With r²SCAN+rVV10, we obtain for the reaction N (adatom) + P (top layer) → N (top layer) + P (adatom) (incorporation of an adatom) on clean GaP (110) (1.25 nm² simulation cell) an average N adatom–substrate bond length of 1.73 Å.